DFT results

DFT (r2SCAN) predicts that YMoN3 [C2/c] has an E_form of -1.12 eV/atom.

hybrid DFT (HSE06) predicts that the (10-10) surface of Zn3S2Se [P31m] (5.8 Å film) has a conduction band minimum below the vacuum level of 3.16 eV.

DFT (r2SCAN) gives N substituting for O (N_{O}) (next to 2 W) in WIrO5 [Amm2, #38] (2.86% N-doped) an average DOS within approximately ±0.4 eV of the Fermi level of 0.240 states/eV per atom.

hybrid DFT (HSE06) predicts that Si substituting for Ga (site 3 of 3) in Ga3AlP2As2 [Pm] (16.7% Si) has a computed largest energy gap near the Fermi level of 1.614 eV and a computed gap between the highest occupied and lowest unoccupied levels of 0.000 eV.

DFT (r2SCAN) predicts that In2Au2Ca(100) surface [I4/mmm, #139] (slab thickness = 4.3 Å) has a mean nearest-neighbour distance of 2.864 Å, a slab thickness d between the centres of the outermost atoms of 3.070 Å and a shortest interatomic contact of 2.825 Å.

Stillinger-Weber (force field) predicts that CdHg3Se3Te [R3m] has an elastic stiffness constant C44 of 17.77 GPa, a VRH Poisson's ratio of 0.324, an aggregate compressional wave velocity VP of 3.152 km/s, a vt (polycrystal) of 1.609 km/s and a θD from the mean sound velocity of 173.8 K.

DFT (LDA) gives the (10-11) surface of Ni2CuSn4 [R-3m] (3.6 Å film) an average DOS within approximately ±0.2 eV of the Fermi level of 0.669 states/eV per atom.

MACE-MPA-0 (machine-learned potential) predicts that AlFe5Mn2(100) surface [I4/mmm, #139] (slab thickness = 9.7 Å) has a surface energy σ of 2.36 J/m².

HISS predicts that Cl substituting for N (Cl_{N}) (next to 6 Hf) in TiZrHf4N6 [P-1, #2] (on 1 of 12 sublattice sites) has an average DOS within approximately ±0.4 eV of the Fermi level of 0.267 states/eV per atom.

TM gives vanadium substituting for Ta in FeTa [Pm-3m, #221] (on 1 of 16 sublattice sites) an average DOS within approximately ±0.4 eV of the Fermi level of 0.791 states/eV per atom, a degree of spin polarisation around EF of 60.52 %, a total magnetization of the cell of 14.92 μB and a highest spin moment of any atom of 1.246 μB.

PBEsol+DMFT predicts that Ga2RhMg3 [Immm, #71] has a computed energy gap of 0.00 eV.

DFT (r2SCAN) predicts that D019 Fe3Ge(10-11) surface [P63/mmc, #194] (slab thickness = 9.0 Å) (remark: doubtful) has a vacuum work function of 4.06 eV.

AM05 gives As substituting for N (site 3 of 7) in Sc4In3N7 [Imm2] (1 in 14) (remark: doubtful: it includes the strain energy of another functional's geometry) a ΔE_sub of 3.37 eV.

DFT-PBEsol gives MnZr4(101) surface [I4/m, #87] (slab thickness = 8.9 Å) a vacuum work function of 3.23 eV.

BEEF-vdW predicts that half-Heusler SnPtSc(110) surface (slab thickness = 6.7 Å) has a vacuum work function of 4.23 eV.

hybrid DFT (HSE06) gives Se substituting for Te (site 1 of 5) in Pb7HgTe8 [Pmmm] (1 in 16) (remark: doubtful: it includes the strain energy of another functional's geometry) a ΔE_sub of -0.20 eV.

PBEsol+DMFT predicts that As substituting for Ge in HfPdGe [P63mc] (1 in 12) has a max. long-lived d moment (PM state) of 0.036 μB and a largest instantaneous d-shell moment m_inst of 0.812 μB.

HISS gives Ir4TiSc3(110) surface [P4/mmm, #123] (slab thickness = 6.6 Å) a computed energy gap of 0.00 eV.

rVV10 gives Al substituting for Ti (Al_{Ti}) in TiS3 (titanium trisulphide) [P21/m, #11] (on 1 of 8 sublattice sites) (remark: doubtful) a total magnetization of the cell of 0.183 μB and a highest spin moment of any atom of 0.020 μB.

BLYP gives D019 SnTi3(10-11) surface (slab thickness = 10.3 Å) an average DOS within approximately ±0.2 eV of the Fermi level of 1.411 states/eV per atom.

hybrid DFT (HSE06) gives Y substituting for Cd (Y_{Cd}) in chalcopyrite cadmium tin diarsenide [I-42d, #122] (on 1 of 8 sublattice sites) (remark: doubtful: it includes the strain energy of another functional's geometry) a ΔE_sub of -0.86 eV.

SevenNet-0 (machine-learned potential) gives Cu3Au-type Pt3Mn(311) surface (slab thickness = 5.8 Å) a surface energy σ of 2.00 J/m².

hybrid DFT (HSE06) predicts that Al5Ru6Ti(010) surface [Cmmm, #65] (slab thickness = 19.0 Å) has a computed energy gap of 0.00 eV.

DFT-PBEsol predicts that Pb substituting for Sb (Pb_{Sb}) in Ga3Nb3Ti7Sb3 [P-62m, #189] (on 1 of 6 sublattice sites) has a ΔE_sub of 1.35 eV.

MS0 predicts that CdSbP [C2] has a direction-averaged hole mass mh (harmonic mean) of 0.187 m_0.

hybrid DFT (HSE06) gives RuY7O12 [P-1, #2] (far configuration) a computed largest energy gap near the Fermi level of 2.446 eV, a computed gap between the highest occupied and lowest unoccupied levels of 2.446 eV, a total magnetization of the cell of 2 μB and a highest spin moment of any atom of 0.766 μB.

BEEF-vdW predicts that the (100) surface of V2MoAu [P4/nmm] (9.2 Å film) has an average DOS within approximately ±0.2 eV of the Fermi level of 1.015 states/eV per atom.

DFT (r2SCAN) predicts that In substituting for Mo (In_{Mo}) (site 2 of 2) in TaMo2VS8 [Pmm2, #25] (on 1 of 4 sublattice sites) has an average DOS within approximately ±0.4 eV of the Fermi level of 0.457 states/eV per atom.

HISS gives the (001) surface of Zr4TaN4 [I4/m] (4.6 Å film) a vacuum work function of 2.75 eV.

hybrid DFT (HSE06) gives Bi substituting for Fe (Bi_{Fe}) (site 1 of 2) in α-ferrous molybdate (on 1 of 4 sublattice sites) a ΔE_sub of 3.04 eV.

r²SCAN+D3(BJ) gives P substituting for Se (P_{Se}) in Te2Se [R3m, #160] (on 1 of 16 sublattice sites) an a-axis length of 4.051 Å, a c-axis length of 19.48 Å, an average of the 3 shortest interatomic distances from the doping site of 2.644 Å and a relative variation of the volume per atom of -1.060 %.

r²SCAN+rVV10 predicts that the (110) surface of NiAuSn3 [P21/c] (9.2 Å film) has an average DOS within approximately ±0.2 eV of the Fermi level of 0.348 states/eV per atom.